[r2SCAN+rVV10] BiBa5As2 in #140: formation energy = -1.26 eV/atom
[r2SCAN+rVV10] Ag3Ba2LiSb4 in #115: formation energy = -0.67 eV/atom
[r2SCAN] Hf4SrN6 in #63: formation energy = -1.82 eV/atom
[r2SCAN] Al5Cu7Ti in #44: formation energy = -0.26 eV/atom
[r2SCAN] IrNa4O5 in #79: formation energy = -1.40 eV/atom
[r2SCAN] Sr5Si2N6 in C2/m: formation energy = -1.18 eV/atom
[r2SCAN+rVV10] Al2LaBa2P4 in #12: formation energy = -1.19 eV/atom
[r2SCAN] BaCaCuGe2Si in Fmmm: formation energy = -0.56 eV/atom